| compound | system | method | remark | closest Sc-Ru separation at the solute atom [Å] | closest Sc-Cu separation at the solute atom [Å] | QTAIM charge of the Sc solute [e] | site volume of the Sc solute from Voronoi tessellation [Å3] |
|---|---|---|---|---|---|---|---|
| Sc at the coincidence interface of Cu(111) with Ru(0001) | most stable site, one solute atom per 0.72 nm², matched at 13:12 surface cells, rotated by 16.1°, Ru strained by -2.7% and -2.7% | r2SCAN | an idealized interface, with no sites tried inside the Ru | 2.40 | 2.61 | 1.49 | 13.8 |